We ran DFT (PBEsol) on Sr2CoGe (space group R3m) (+2% uniaxial strain along [0001], other dimensions held) and found that its density of states within about 0.2 eV of the Fermi level is 1.022 states/eV per atom.